Calculated properties

[HSE06 hybrid DFT] hexagonal CaBi4Si3O13 (space group P63): theoretical band gap = 4.72 eV
[r2SCAN+rVV10] AgPb4O4Cl (space group P4/n): shear modulus = 15.1 GPa, Young's modulus = 37.5 GPa, Poisson ratio = 0.24, density = 8.27 g/cm³, hydrostatic bulk modulus = 23.6 GPa, universal anisotropy index = 1.0